DFT results

compound  system  method  remark  result
amorphous HfO$_2$ with 6.7 OH/nm²  reaction Hf(OiPr)4 → Hf(OiPr)3* + OiPr* (Hf(OiPr)4 = tetraisopropoxohafnium), 2.39 nm² cell  HSE06-D3(BJ)//r2SCAN+rVV10  r2SCAN+rVV10 missed its lab check on barriers; one patch of a glass that a learned potential made; other bonds change too; the saddle may be that of another motion  activation barrier from the adsorbed state 1.56 eV; energy of the transition state with respect to the separated reactants -1.94 eV
bare TiN(100)  Mo(CO)6 adsorbed on a full inhibitor layer of diethyl sulfide (bound by Et2S → C2H5S* + C2H5*; 2.2 per nm²), less one molecule per cell,, 1.78 nm² cell, gas at 10 Pa  transition-state theory on optB88-vdW//r2SCAN+rVV10  not checked against measurements; the inhibitors move aside, over an unknown barrier; with estimated vibrations  lg θ$_{eq}$ for molecular adsorption at 250 °C, with no reactions considered -4.6
clean (110) surface of tungsten  reaction Ta(NMe2)5 → Ta(NMe2)4* + NMe2* (Ta(NMe2)5 = pentakis(dimethylamido)tantalum) at a full inhibitor layer of butanethiol (bound by BuSH → C4H9S* + ½ H2; 6.1 per nm²), 1.48 nm² cell, gas at 10 Pa  transition-state theory on r2SCAN+rVV10  not checked against measurements; a surface atom is drawn up, over an unknown barrier; from a constrained structure, not a true saddle; its electronic state is in doubt; with estimated vibrations  base-10 logarithm of the Arrhenius A factor for reaction from the adsorbed precursor state in s⁻¹ at 250 °C 9.6; lg(k/s⁻¹) for the reaction starting from the adsorbed state, 250 °C -92.9
amorphous SiO$_2$ after drying, with exposed, strained Si and a free OH coverage of 1.4 per nm²  reaction [C4H9S]* + Ru(tmm)(CO)3 → [C4H9S]Ru(tmm)(CO)2* + CO (Ru(tmm)(CO)3 = tricarbonyl(trimethylenemethane)ruthenium) at a full inhibitor layer of butanethiol (bound by BuSH → C4H9S* + H*; 0.7 per nm²), 1.45 nm² cell, gas at 10 Pa  transition-state theory on rev-vdW-DF2//r2SCAN+rVV10  not checked against measurements; an unconfirmed saddle; one patch of a glass that a learned potential made; the slab has a lower form; with estimated vibrations  log10 of the net rate per site in s⁻¹ at 150 °C, ignoring competing reactions -15.8; log10 of the net rate per site in s⁻¹ at 250 °C, ignoring competing reactions -13.0; log10 of the net rate per site in s⁻¹ at 350 °C, ignoring competing reactions -11.0
clean (111) surface of copper  tricarbonyl(trimethylenemethane)ruthenium adsorbed on a full inhibitor layer of thiophene (bound by thiophene → C4H3S* + ½ H2; 4.7 per nm²), less one molecule per cell,, 1.48 nm² cell, gas at 10 Pa  transition-state theory on rev-vdW-DF2//r2SCAN+rVV10  not checked against measurements; the inhibitors move aside, over an unknown barrier; with estimated vibrations  lg θ$_{eq}$ for molecular adsorption at 250 °C, with no reactions considered -9.0
clean (0001) surface of ruthenium  reaction Ru(tmm)(CO)3 → C7H5O3Ru* + H* (by C-H scission; Ru(tmm)(CO)3 = tricarbonyl(trimethylenemethane)ruthenium) at a full inhibitor layer of butyl(dimethylamino)dimethylsilane (bound by SiMe2(nBu)(NMe2) → SiC8H20N* + ½ H2; 1.9 per nm²), 1.57 nm² cell, gas at 10 Pa  transition-state theory on optB88-vdW//r2SCAN+rVV10  not checked against measurements; a higher saddle may lie on the way; from a constrained structure, not a true saddle; the inhibitors move aside, over an unknown barrier; the rate leaves out the wait in a deeper state, so may be far too fast; the top may be a constrained point on the way into the layer; with estimated vibrations  lg(k/s⁻¹) for the reaction starting from the adsorbed state, 250 °C 9.1